Formula  Case  Theory  Remark  Core-level Rh 3d5/2 binding energy (from the Fermi level, calibrated to one measured line) [eV]  Core-level Rh 3d5/2 binding-energy shift (relative to the substrate's own line) [eV]  Initial-state part of the Rh 3d5/2 shift (relative to the substrate's own line) [eV]  Final-state (screening) part of the Rh 3d5/2 shift (relative to the substrate's own line) [eV]
bare Rh(111)  surface Rh atom (bonded to 9 Rh, and to C and Hf of the adsorbate; 0.3 Å above the adsorbate-free surface's top heavy atom) beside intact adsorbed HfCp(NMe2)3, coverage 1.01 per nm²  r2SCAN ΔSCF on r2SCAN+rVV10 geometries  its lab check passed, but had no case like this; partly dissociated, with a bond stretched by over 18%  307.18  -0.04  -0.37  0.33